compound  space group  functional  remark  result
intermetallic AgCu  P4/mmm  PBEsol  -  volume 14.0 Å³ per atom
AuAg2Sb2 (gold silver antimonide)  Aea2  PBE  doubtful: it includes the strain energy of another functional's geometry  energy of formation 0.19 eV per atom